Simulation summary

Calculations on KLi₂InF₆ (R3̄, No. 148) with SevenNet-0 (machine-learned potential) yield a shear modulus (Hill average) of 14.30 GPa, a Young's modulus (Hill average) of 37.49 GPa, a Poisson's ratio (Hill average) of 0.311, a longitudinal speed of sound in a polycrystal of 4.169 km/s, a transverse speed of sound in a polycrystal of 2.184 km/s and an elastic Debye temperature of 291.1 K.

Calculations on tetragonal tungsten bronze K₂LaNb₅O₁₅ (P4/mbm, No. 127) with DFT (PBEsol) yield a theoretical band gap of 2.04 eV.

With SevenNet-0 (machine-learned potential), we obtain for Ba₃NdZn₄ (P4/mmm, No. 123) (remark: without LO-TO splitting) a highest zone-center phonon frequency of 102 cm⁻¹.

Calculations on Hf₂Nb₂CN (P3m1, No. 156) with MACE-MPA-0 (machine-learned potential) yield a shear modulus (Hill average) of 88.75 GPa, a Young's modulus (Hill average) of 231.7 GPa, an elastic constant C11 of 365.2 GPa, an elastic constant C12 of 131.0 GPa, an elastic constant C13 of 117.5 GPa and an elastic constant C33 of 325.9 GPa.

Calculations on SrB2PtO6 (R-3) with mBJ yield a mean electron effective mass of 2.16 electron masses.

Calculations on PbCd₂HgSe₄ (Ama2, No. 40) with PET-OMat-S (machine-learned potential) yield a bulk modulus of 39 GPa.

Calculations on C18H10Cl2Bi2 (P21/c) with rVV10 (remark: doubtful) yield a hole mass (harmonic mean over directions) of 2.014 m_e.

With SevenNet-0 (machine-learned potential), we obtain for Ti₆Al₂C (Fm3̄m, No. 225) a bulk modulus of 124 GPa.

Calculations on CoAg₆ (R3̄m, No. 166) with vdW-DF2 yield a net magnetic moment of 0.22 μB per atom.

Calculations on Cu₃PSe₄ (I4̄2m, No. 121) with vdW-DF (remark: without LO-TO splitting) yield a highest zone-center phonon frequency of 305 cm⁻¹.

Calculations on CsBi2NbSe6 (C2/m) with r²SCANh yield a theoretical band gap of 1.27 eV.

Calculations on RuCuAl₄ (P4/mmm, No. 123) (+0.75% biaxial strain in the (001) plane) with MS2 yield a theoretical band gap of 0.00 eV.

Calculations on Hf2W7 (P-3m1) (-2% biaxial strain in the (0001) plane) with DFT (r2SCAN) yield a density of states within about 0.2 eV of the Fermi level of 0.652 states/eV per atom, an energy relative to the unstrained cell of 13.70 meV/atom and a mean in-plane stress, positive in tension of -6.636 GPa.

Calculations on Y₂TiPd₆ (P6/mmm, No. 191) with DFT (PBEsol) yield a volume of 17.6 Å³ per atom.

With MACE-MPA-0 (machine-learned potential), we obtain for Cd₃Y₄Fe₂ (P2/m, No. 10) a volume of 23.8 Å³ per atom.

Calculations on La₃B₂C₂N₂ (C2/m, No. 12) (+1% biaxial strain in the (100) plane, other dimensions held) with DFT (r2SCAN) yield a mean distance to the nearest neighbour of 1.805 Å, a shortest distance from La to its first shell of neighbours of 2.587 Å and a longest distance from La to its first shell of neighbours of 2.903 Å.